Relaxed structures from a DFT study of an ordered monolayer of the phosphonic acid C11H23O3P (R-PO(OH)2 → RPO3H* + ½ H2, R = undec-10-enyl) on bare Ni(111)

They can include metastable forms, forms that only their symmetry keeps from distorting, and reference structures, such as a clean host or a free molecule. Many lattices were held, and may come from another functional. Learned potentials proposed many of the starting structures, and made any amorphous part.

A slab (11 C, 22 H, 16 Ni, 3 O and 1 P atoms, net moment 10.3 μB), relaxed in rev-vdW-DF2 with the first 8 atoms held:
53
Lattice="-4.9006 0 0 0 -4.244 0 0 0 42" pbc="T T F"
Ni -2.45 -2.829 1
Ni 0 -2.829 1
Ni -3.675 -0.707 1
Ni -1.225 -0.707 1
Ni -3.675 -3.537 3.001
Ni -1.225 -3.537 3.001
Ni -2.45 -1.415 3.001
Ni 0 -1.415 3.001
Ni -4.884 -4.235 5.04
Ni -3.688 -2.116 5.049
Ni -1.215 -2.132 5.015
Ni -2.45 -0.007 4.99
Ni -2.441 -2.837 6.965
Ni -1.214 -0.707 6.953
Ni -0.023 -2.817 7.148
Ni -3.643 -0.71 7.074
O -3.197 -0.418 8.943
O -0.121 -2.87 9.151
P -4.19 -3.959 9.884
H -0.349 -1.611 9.967
O -0.289 -0.751 10.538
H -2.789 -2.329 10.871
C -3.25 -3.258 11.256
H -2.419 -3.969 11.42
H -4.873 -2.33 12.37
C -4.023 -3.009 12.557
H -4.449 -3.961 12.92
H -2.655 -1.476 13.25
C -3.124 -2.403 13.639
H -2.285 -3.095 13.855
H -4.707 -1.387 14.707
C -3.878 -2.088 14.931
H -4.36 -3.012 15.309
H -2.498 -0.579 15.648
C -2.995 -1.493 16.03
H -2.178 -2.203 16.271
H -4.577 -0.436 17.061
C -3.77 -1.156 17.304
H -4.282 -2.067 17.671
H -2.374 -3.922 18.059
C -2.901 -0.582 18.425
H -2.107 -1.31 18.684
H -4.472 -3.721 19.426
C -3.701 -0.231 19.679
H -4.256 -1.124 20.025
H -2.258 -3.073 20.468
C -2.833 -3.948 20.833
H -2.089 -0.469 21.125
H -4.367 -2.736 21.872
C -3.649 -3.552 22.028
C -3.574 -4.126 23.231
H -2.876 -0.702 23.429
H -4.209 -3.803 24.058

A slab (11 C, 22 H, 16 Ni, 3 O and 1 P atoms, net moment 10.7 μB), relaxed in rev-vdW-DF2 with the first 8 atoms held:
53
Lattice="-2.4503 4.244 0 -4.9006 0 0 0 0 42" pbc="T T F"
Ni -4.901 1.415 1
Ni -2.45 1.415 1
Ni -6.126 3.537 1
Ni -3.675 3.537 1
Ni -3.675 0.707 3.001
Ni -1.225 0.707 3.001
Ni -4.901 2.829 3.001
Ni -2.45 2.829 3.001
Ni -4.902 0.005 5.048
Ni -6.124 2.123 4.995
Ni -3.683 2.125 5.042
Ni -4.887 4.232 5.016
Ni -2.452 1.403 6.946
Ni -6.115 3.546 6.984
Ni -4.908 1.439 7.079
Ni -3.643 3.525 7.142
O -5.408 1.783 8.947
O -3.39 3.505 9.157
H -2.995 1.919 9.646
P -1.159 0.657 9.755
O -2.725 0.97 9.873
H -4.37 0.485 11.395
C -0.552 0.677 11.454
H -5.42 2.84 11.51
H -3.467 4.075 11.991
C -5.743 2.006 12.16
H -1.934 2.124 12.288
H -3.959 2.042 13.386
C -5.056 2.116 13.522
H -2.68 0.034 13.619
H -5.338 1.251 14.153
C -5.393 3.412 14.257
H -6.489 3.473 14.403
H -3.599 3.496 15.466
C -4.696 3.547 15.61
H -2.332 1.464 15.716
H -4.955 2.679 16.246
C -2.599 0.593 16.347
H -3.697 0.647 16.48
H -0.819 0.684 17.578
C -1.919 0.722 17.709
H -2.027 2.882 17.852
H -4.624 4.087 18.332
C -2.298 1.996 18.459
H -3.397 2.036 18.579
H -5.439 2.092 19.711
C -1.639 2.094 19.843
H -4.229 0.039 20.137
H -1.886 1.193 20.432
C -2.044 3.321 20.599
C -2.71 3.319 21.757
H -2.995 2.382 22.246
H -0.542 0.002 22.261

A slab (11 C, 22 H, 16 Ni, 3 O and 1 P atoms, net moment 10.7 μB), relaxed in rev-vdW-DF2 with the first 8 atoms held:
53
Lattice="-2.4503 4.244 0 -4.9006 0 0 0 0 42" pbc="T T F"
Ni -4.901 1.415 1
Ni -2.45 1.415 1
Ni -6.126 3.537 1
Ni -3.675 3.537 1
Ni -3.675 0.707 3.001
Ni -1.225 0.707 3.001
Ni -4.901 2.829 3.001
Ni -2.45 2.829 3.001
Ni -3.678 2.126 5.022
Ni -1.24 2.121 5.045
Ni -4.895 4.24 5.012
Ni -2.464 4.239 5.011
Ni -4.912 1.415 6.981
Ni -2.429 1.402 7.047
Ni -6.115 3.533 6.979
Ni -3.645 3.511 7.104
O -3.273 0.707 8.756
O -3.685 3.459 9.198
H -2.131 2.961 9.634
P -5.049 3.932 9.703
O -6.074 2.714 9.86
H -1.787 1.211 11.341
C -2.442 0.329 11.385
H -4.355 1.348 11.376
C -3.788 0.664 12.035
H -4.361 3.796 11.966
H -6.846 3.988 12.115
H -3.043 2.227 13.338
C -3.625 1.288 13.422
H -5.566 2.244 13.486
H -3.016 0.616 14.058
C -4.952 1.575 14.12
H -0.628 0.633 14.206
H -4.215 3.141 15.421
C -4.788 2.196 15.507
H -1.83 3.147 15.592
H -4.17 1.527 16.137
C -6.111 2.473 16.215
H -1.783 1.528 16.297
H -5.383 4.035 17.529
C -5.938 3.079 17.608
H -2.989 4.015 17.754
H -5.301 2.414 18.222
C -2.357 3.319 18.338
H -2.921 2.368 18.393
H -4.083 0.594 19.699
C -7.058 3.863 19.761
H -1.696 0.532 20.099
H -6.393 3.182 20.32
C -3.443 4.038 20.51
C -3.784 3.348 21.602
H -3.108 2.606 22.038
H -4.741 3.501 22.107

A slab (11 C, 22 H, 20 Ni, 3 O and 1 P atoms, net moment 12.9 μB), relaxed in rev-vdW-DF2 with the first 10 atoms held:
57
Lattice="-6.1257 2.122 0 0 -4.244 0 0 0 42" pbc="T T F"
Ni -2.45 -2.829 1
Ni 0 -2.829 1
Ni -3.675 -0.707 1
Ni -1.225 -0.707 1
Ni -4.901 1.415 1
Ni -1.225 -3.537 3.001
Ni -4.901 -1.415 3.001
Ni -2.45 -1.415 3.001
Ni 0 -1.415 3.001
Ni -3.675 0.707 3.001
Ni -1.23 -2.129 4.99
Ni -2.466 -0.006 5.024
Ni -6.121 2.112 5.005
Ni -3.692 -2.114 5.054
Ni -4.885 0.005 5.059
Ni -2.439 -2.837 6.987
Ni -0.032 -2.842 6.965
Ni -1.233 -0.717 6.978
Ni -4.936 1.404 7.103
Ni -3.652 -0.711 7.154
O -3.417 -0.901 9.111
O -5.171 1.498 9.054
H -5.621 0.315 9.751
P -4.558 -1.58 9.878
O -5.74 -0.596 10.237
H -2.565 0.54 10.967
H -1.878 -2.117 11.283
C -4.032 -2.179 11.499
C -2.651 -2.824 11.628
H -4.826 1.375 11.841
H -4.093 -1.297 12.163
H -0.869 -0.462 12.753
H -0.243 -3.076 13.026
C -2.395 -3.208 13.09
C -1.013 -3.794 13.365
H -3.17 0.318 13.426
H -2.534 -2.311 13.728
H -5.335 0.792 14.578
H -4.77 -1.792 14.81
C -0.795 0.122 14.844
H -1.549 -0.621 15.174
C -5.522 1.717 15.159
H -0.984 -3.215 15.452
H -3.676 0.027 16.393
H -3.148 -2.544 16.603
C -5.299 1.439 16.646
H -6.03 0.684 16.998
C -3.885 0.955 16.961
H -5.513 -1.886 17.225
H -2.001 -0.753 18.199
C -3.65 0.694 18.457
C -2.275 0.166 18.736
H -4.406 -0.041 18.803
H -3.823 -2.625 19.036
C -1.38 -3.518 19.555
H -0.392 -3.96 19.707
H -1.607 -2.604 20.112

A slab (11 C, 22 H, 20 Ni, 3 O and 1 P atoms, net moment 12.9 μB), relaxed in rev-vdW-DF2 with the first 10 atoms held:
57
Lattice="-6.1257 2.122 0 0 -4.244 0 0 0 42" pbc="T T F"
Ni -2.45 -2.829 1
Ni 0 -2.829 1
Ni -3.675 -0.707 1
Ni -1.225 -0.707 1
Ni -4.901 1.415 1
Ni -1.225 -3.537 3.001
Ni -4.901 -1.415 3.001
Ni -2.45 -1.415 3.001
Ni 0 -1.415 3.001
Ni -3.675 0.707 3.001
Ni -6.121 -2.123 5.025
Ni -3.692 -2.138 5.024
Ni -1.228 -2.105 5.021
Ni -4.922 0 5.041
Ni -2.454 -0.001 4.993
Ni -2.465 -2.814 6.98
Ni -6.116 -0.712 7.033
Ni -3.658 -0.721 6.967
Ni -1.238 -0.698 7.026
Ni -4.858 1.375 7.125
O -0.8 -3.556 8.735
O -5.011 1.174 9.161
P -5.976 -2.045 9.804
H -4.968 -0.091 9.939
H -1.415 -1.502 10.519
O -5.137 -0.933 10.529
H -2.482 0.742 11.046
C -0.868 -0.708 11.06
H -0.199 -1.213 11.777
C -1.855 0.213 11.787
H -3.302 -1.338 12.14
H -1.302 -3.261 12.353
C -2.758 -0.584 12.732
H -4.315 0.91 12.762
H -2.135 -1.142 13.458
C -3.768 0.277 13.487
H -5.32 -1.217 13.609
H -3.237 0.98 14.158
C -4.77 -0.545 14.296
H -0.205 -1.17 14.401
H -4.225 -1.209 14.994
C -5.766 0.298 15.092
H -1.148 -3.37 15.258
H -5.212 0.982 15.763
C -0.609 -2.667 15.921
H -2.283 -1.29 16.04
H -0.021 -3.295 16.617
C -1.62 -1.849 16.726
H -3.028 0.772 17.106
H -1.085 -1.086 17.318
C -2.462 -2.712 17.675
H -5.147 1.15 18.244
H -1.759 -3.273 18.325
C -3.4 -1.934 18.548
C -4.689 -2.231 18.737
H -2.971 -1.072 19.075
H -5.322 -1.643 19.406

A slab (11 C, 22 H, 20 Ni, 3 O and 1 P atoms, net moment 12.9 μB), relaxed in rev-vdW-DF2 with the first 10 atoms held:
57
Lattice="-6.1257 2.122 0 0 -4.244 0 0 0 42" pbc="T T F"
Ni -2.45 -2.829 1
Ni 0 -2.829 1
Ni -3.675 -0.707 1
Ni -1.225 -0.707 1
Ni -4.901 1.415 1
Ni -1.225 -3.537 3.001
Ni -4.901 -1.415 3.001
Ni -2.45 -1.415 3.001
Ni 0 -1.415 3.001
Ni -3.675 0.707 3.001
Ni -3.679 -2.125 4.997
Ni -1.214 -2.112 5.046
Ni -4.907 -0.003 5.007
Ni -2.44 -0.005 5.025
Ni -0.018 -4.236 5.059
Ni -2.466 -2.825 6.976
Ni -3.668 -0.711 6.986
Ni -4.874 1.41 6.981
Ni -6.1 -0.71 7.079
Ni -1.255 -0.694 7.142
O -5.657 -0.447 8.956
O -1.367 -0.766 9.128
P -0.534 -1.845 9.871
H -1.597 0.509 9.978
O -1.531 -2.876 10.539
H -5.182 -2.367 10.673
H -4.132 -0.388 11.207
C -5.734 1.07 11.188
H -0.321 -0.567 11.876
C -4.754 0.162 11.938
H -3.301 -2.53 12.239
H -5.309 -0.594 12.522
H -2.284 -0.522 12.875
C -3.838 0.973 12.854
H -4.446 -2.698 13.579
C -2.819 0.118 13.602
H -1.272 -2.624 13.688
H -3.341 -0.578 14.287
C -1.807 -3.296 14.387
H -0.233 -0.534 14.47
H -2.343 -2.631 15.091
C -0.797 0.112 15.169
H -5.429 -0.45 15.328
H -1.339 -0.58 15.842
C -5.955 -1.162 15.992
H -4.265 -2.521 16.091
H -0.419 -2.665 16.695
C -4.931 -1.974 16.784
H -3.54 -0.337 17.169
H -5.455 1.497 17.372
C -4.095 -1.108 17.734
H -1.41 -0.701 18.3
H -4.802 -0.561 18.39
C -3.145 -1.881 18.599
C -1.86 -1.57 18.791
H -3.565 -2.75 19.122
H -1.22 -2.157 19.454

A slab (11 C, 22 H, 24 Ni, 3 O and 1 P atoms, net moment 15 μB), relaxed in rev-vdW-DF2 with the first 12 atoms held:
61
Lattice="-7.3508 0 0 0 -4.244 0 0 0 42" pbc="T T F"
Ni -4.901 -2.829 1
Ni -2.45 -2.829 1
Ni 0 -2.829 1
Ni -6.126 -0.707 1
Ni -3.675 -0.707 1
Ni -1.225 -0.707 1
Ni -6.126 -3.537 3.001
Ni -3.675 -3.537 3.001
Ni -1.225 -3.537 3.001
Ni -4.901 -1.415 3.001
Ni -2.45 -1.415 3.001
Ni 0 -1.415 3.001
Ni -7.347 -4.24 5
Ni -2.459 -4.243 5.024
Ni -6.112 -2.126 5.02
Ni -1.228 -2.117 5.002
Ni -4.881 -4.235 5.056
Ni -3.688 -2.114 5.05
Ni -2.425 -2.818 6.988
Ni -0.019 -2.824 6.998
Ni -6.156 -0.701 6.976
Ni -1.205 -0.698 7.001
Ni -4.938 -2.824 7.125
Ni -3.646 -0.691 7.112
O -3.37 -0.866 9.033
O -5.11 -2.736 9.09
H -5.527 -3.937 9.846
P -4.443 -1.573 9.872
O -5.595 -0.6 10.339
H -2.291 -3.634 10.618
H -1.619 -2.012 10.825
C -2.291 -2.757 11.289
C -3.704 -2.169 11.403
H -4.407 -2.9 11.842
H -0.303 -0.357 12.033
H -3.695 -1.299 12.084
H -7.014 -2.971 12.23
C -0.355 -3.708 12.683
C -1.771 -3.138 12.677
H -2.461 -3.875 13.136
H -1.809 -2.247 13.336
H -5.803 -1.326 13.494
H -5.109 -3.956 13.679
C -7.23 -4.064 14.094
C -5.827 -0.423 14.133
H -0.59 -0.536 14.553
H -7.261 -3.159 14.732
H -3.945 -2.306 14.928
H -3.231 -0.701 15.115
C -5.356 -0.785 15.541
C -3.959 -1.403 15.568
H -6.078 -1.489 15.997
H -5.374 -4.124 16.18
H -2.052 -3.346 16.354
C -2.143 -2.451 16.984
C -3.484 -1.778 16.979
H -4.235 -2.461 17.426
H -0.133 -2.592 17.645
H -3.456 -0.882 17.624
C -1.078 -2.045 17.681
H -1.115 -1.157 18.319

A slab (11 C, 22 H, 24 Ni, 3 O and 1 P atoms, net moment 15.7 μB), relaxed in rev-vdW-DF2 with the first 12 atoms held:
61
Lattice="-1.2251 6.366 0 -4.9006 0 0 0 0 42" pbc="T T F"
Ni -4.901 1.415 1
Ni -2.45 1.415 1
Ni -3.675 3.537 1
Ni -1.225 3.537 1
Ni -4.901 5.659 1
Ni -2.45 5.659 1
Ni -3.675 0.707 3.001
Ni -1.225 0.707 3.001
Ni -4.901 2.829 3.001
Ni -2.45 2.829 3.001
Ni -3.675 4.951 3.001
Ni -1.225 4.951 3.001
Ni -4.901 0.005 5.005
Ni -2.447 0.009 5.015
Ni -3.675 2.104 5.034
Ni -4.906 4.23 5.01
Ni -2.438 4.23 5.016
Ni -1.228 2.122 5.07
Ni -3.668 3.542 6.962
Ni -4.887 5.645 6.964
Ni -2.459 5.642 6.971
Ni -4.903 1.376 7.06
Ni -2.464 1.394 7.116
Ni -1.212 3.575 7.133
O -1.071 3.629 9.141
O -4.941 1.248 9.21
O -2.486 1.457 9.226
H -3.937 1.463 9.392
P -1.232 2.217 9.69
C -1.111 2.273 11.491
H -3.056 0.155 11.577
H -0.545 0.179 11.627
H -5.066 2.812 11.688
H -1.92 2.931 11.858
C -1.123 0.916 12.213
C -2.511 0.353 12.517
H -3.179 4.645 12.74
H -3.096 1.114 13.072
H -5.676 4.751 13.081
H -0.586 1.036 13.17
C -3.644 5.441 13.355
C -4.971 4.931 13.911
H -4.315 2.881 14.139
H -2.95 5.61 14.2
H -1.904 2.884 14.423
H -5.434 5.718 14.539
C -4.816 3.66 14.748
C -1.237 3.11 15.276
H -2.964 1.021 15.53
H -0.462 1.113 15.609
H -4.14 3.866 15.597
H -1.751 3.895 15.862
C -1.087 1.857 16.141
C -2.434 1.213 16.485
H -2.746 5.609 16.897
H -3.067 1.92 17.048
H -0.543 2.103 17.071
C -3.539 6.289 17.24
C -4.312 5.913 18.263
H -3.886 0.189 18.645
H -4.179 4.947 18.756

A slab (11 C, 22 H, 24 Ni, 3 O and 1 P atoms, net moment 15.1 μB), relaxed in rev-vdW-DF2 with the first 12 atoms held:
61
Lattice="-7.3508 0 0 0 -4.244 0 0 0 42" pbc="T T F"
Ni -4.901 -2.829 1
Ni -2.45 -2.829 1
Ni 0 -2.829 1
Ni -6.126 -0.707 1
Ni -3.675 -0.707 1
Ni -1.225 -0.707 1
Ni -6.126 -3.537 3.001
Ni -3.675 -3.537 3.001
Ni -1.225 -3.537 3.001
Ni -4.901 -1.415 3.001
Ni -2.45 -1.415 3.001
Ni 0 -1.415 3.001
Ni -4.897 -4.221 5.032
Ni -2.447 -4.243 5.006
Ni -6.131 -2.119 5.026
Ni -3.672 -2.112 5.004
Ni -1.202 -2.129 5.035
Ni -7.332 -4.238 5.052
Ni -4.878 -2.811 7.029
Ni -2.451 -2.825 6.997
Ni -6.145 -0.699 7.024
Ni -3.632 -0.677 7.004
Ni -1.249 -0.716 6.994
Ni -0.048 -2.859 7.15
O -5.25 -1.468 8.662
O -7.162 -3.075 9.208
P -6.142 -2.072 9.794
H -7.13 -0.11 9.986
H -4.586 -3.704 10.366
O -6.893 -0.937 10.572
H -3.411 -1.438 10.681
C -5.023 -2.874 10.949
H -2.372 -3.499 11.525
C -3.905 -1.983 11.506
H -5.617 -3.325 11.76
C -2.855 -2.814 12.248
H -1.317 -1.305 12.179
H -4.337 -1.227 12.184
H -0.261 -3.498 12.857
C -1.782 -1.967 12.929
H -3.354 -3.457 12.998
H -6.451 -1.349 13.429
C -0.692 -2.801 13.601
H -2.256 -1.306 13.68
H -5.417 -3.515 14.205
C -6.925 -1.962 14.22
H -1.14 -3.44 14.385
H -4.312 -1.295 14.789
C -5.859 -2.799 14.926
H -0.008 -1.246 14.941
H -3.223 -3.471 15.355
C -4.743 -1.967 15.556
H -6.34 -3.417 15.708
H -2.061 -1.248 16.065
C -3.618 -2.819 16.159
H -5.168 -1.309 16.335
C -2.488 -2.014 16.726
H -4.02 -3.493 16.935
C -1.97 -2.167 17.948
H -1.142 -1.548 18.3
H -2.363 -2.917 18.641
